DFT results

Ir₂TiMg₂ in Cmmm / r2SCAN / mean Bader charge (Mg) 1.31 e / mean Bader charge (Ti) 1.61 e / mean Bader charge (Ir) -2.11 e
Zn₃Au₈ in C2/m / r2SCAN / mean Bader charge (Au) -0.26 e / mean Bader charge (Zn) 0.69 e
GaRh₃Ti₂ in P3̄m1 / r2SCAN / mean Bader charge (Ti) 1.48 e / mean Bader charge (Rh) -1.12 e / mean Bader charge (Ga) 0.39 e
Rh₂Zr₂Y in I4/mmm / r2SCAN / mean Bader charge (Y) 1.63 e / mean Bader charge (Zr) 1.27 e / mean Bader charge (Rh) -2.09 e
ZnMn₄GeN₂ in P6̄m2 / r2SCAN / mean Bader charge (Mn) 1.01 e / mean Bader charge (Zn) -0.30 e / mean Bader charge (Ge) -0.56 e / mean Bader charge (N) -1.59 e
CuBiP₂Se₆ in R3̄ / r²SCAN+rVV10 / mean Bader charge (Bi) 1.15 e / mean Bader charge (Cu) 0.43 e / mean Bader charge (P) 0.40 e / mean Bader charge (Se) -0.40 e
ScMgZn2 in P63/mmc / r2SCAN / mean Bader charge (Sc) 1.43 e / mean Bader charge (Mg) 1.47 e / mean Bader charge (Zn) -1.45 e
TlSrO2Cl in P21/m / r2SCAN / mean Bader charge (Tl) 1.48 e / mean Bader charge (Sr) 1.65 e / mean Bader charge (Cl) -0.78 e / mean Bader charge (O) -1.17 e
Ca5PdPt2 in I4/mcm / r2SCAN / mean Bader charge (Ca) 1.28 e / mean Bader charge (Pd) -2.39 e / mean Bader charge (Pt) -1.99 e
Sn₃Hf₂Sc₄C₃ in C2/c / r2SCAN / mean Bader charge (Sc) 1.61 e / mean Bader charge (Hf) 1.72 e / mean Bader charge (Sn) -1.04 e / mean Bader charge (C) -2.26 e
MnYbGe in Pnma / r2SCAN / mean Bader charge (Yb) 1.33 e / mean Bader charge (Mn) 0.33 e / mean Bader charge (Ge) -1.66 e
GaPt₂Ge in Pmmn / r2SCAN / mean Bader charge (Pt) -0.74 e / mean Bader charge (Ga) 0.79 e / mean Bader charge (Ge) 0.70 e
In₄La₃ in Immm / r2SCAN / mean Bader charge (La) 1.36 e / mean Bader charge (In) -1.02 e
Rb3K5H8 in R-3m / r2SCAN / mean Bader charge (Rb) 0.77 e / mean Bader charge (K) 0.79 e / mean Bader charge (H) -0.78 e
MoW₃Te₂Se₂S₄ in P3m1 / r²SCAN+rVV10 / mean Bader charge (W) 1.10 e / mean Bader charge (Mo) 1.35 e / mean Bader charge (Te) -0.29 e / mean Bader charge (Se) -0.59 e / mean Bader charge (S) -0.72 e
Ti₄CaN₆ in Cmcm / r2SCAN / mean Bader charge (Ca) 1.48 e / mean Bader charge (Ti) 2.05 e / mean Bader charge (N) -1.61 e